DFT results

formula; case; theory; isotropic on-site force constant of S [eV/Å²]
β-SiC; S_C, charge state +1, 1 unpaired electron; HSE06; 19.6